First-principles data

underdense amorphous InGaZnO4 of density 5.53 g/cm³, O atom (bonded to 2 Ga and 1 Zn at 1.84 to 1.98 Å), defect-free quenched configuration #4 by DFT-r2SCAN (remark: such values missed their lab check; a learned potential made the glass) => C_Q(¹⁷O) 4.92 MHz, EFG tensor asymmetry 0.87